Within hybrid DFT (HSE06), SrGeF6 (space group R-3m) is found to have a magnetic moment of 0.00 μB/atom. BaIn2As2 (space group P21/m) was studied in DFT (r2SCAN), where its volume equals 29.8 Å³/atom.